Computed values

WC run on Ta6InBi (Pm-3) finished: calculated electronic band gap = 0.0 eV
PET-OMAD-S (machine-learned potential) run on Cd2Mg8Se3STe6 (Pm) finished: GH = 12.52 GPa, Hill-averaged Young's modulus = 33.97 GPa, Voigt-Reuss-Hill Poisson ratio ν_VRH = 0.357, vL (polycrystal) = 3.745 km/s, isotropic aggregate VS = 1.768 km/s, θD^el = 190.3 K